Task: estimate the DFT (PBEsol) result for trigonal Zr₂Hf₂CN₃(11-20) surface (P-3m1, no. 164) (7.9 Å slab).
Answer: surface energy σ 3.04 J m⁻²

Task: estimate the r2SCAN meta-GGA result for the (010) facet of sinoite (disilicon dinitride oxide) (5.5 Å slab).
Answer: surface energy σ 2.27 J m⁻²

Task: estimate the MACE-MPA-0 (machine-learned potential) result for the (010) facet of orthorhombic TiSi (titanium monosilicide) (Cmmm, no. 65) (12.5 Å slab).
Answer: surface energy σ 1.22 J m⁻²

Q: What does DFT (PBEsol) give for orthorhombic GaZr₂Sb(010) surface (Amm2, no. 38) (7.7 Å slab)?
A: The surface energy σ is 1.85 J m⁻².